Computed values

At the r²SCAN + Boltzmann transport with a constant mean free path level, BaOs4Sb12 (Im-3) (r2SCAN structure) (remark: this method missed its lab check; the bands' parts of the mean Hall coefficient nearly cancel, so unequal scattering could change even its sign) shows an apparent carrier concentration from the magnitude of the mean Hall coefficient at 295 K of 1.04 ×10²² cm⁻³ and a Hall mobility per nm of mean free path at 295 K of 1.77 cm2/V·s.
At the LAK ΔSCF on r²SCAN geometries level, a Ga atom (neighbours O at 1.79, 1.82, 1.82 and 1.92 Å; nearest metal Zn at 2.94 Å; 2.55 Å from the defect) at interstitial H (charge +1; as a hydroxyl; nearest metals Ga at 2.6 Å, In at 2.8 Å, Ga at 2.9 Å, Zn at 3.0 Å and Zn at 3.4 Å) in low-density amorphous InGaZnO$_4$ (4.75 g/cm³) (remark: not checked against measurements; a learned potential made the glass; without the cell's charged background, about 0.2 eV higher per unit of positive charge) shows a XPS chemical shift ΔE$_b$ of the Ga 2p level relative to its mean in the defect-free film of 0.55 eV.